crystal; system; functional; remark; Bader charge of N [e]; rough partial volume of N [Å³]; largest displacement of a host atom (one of Mo) [Å]
an extra N atom in amorphous Mo2C; in one cell, at the most stable site, with nearby atoms Mo 2.06, Mo 2.10, Mo 2.11, Mo 2.13, Mo 2.13, Mo 2.24 Å away; r2SCAN; a learned potential made the glass; -1.51; 5.1; 0.23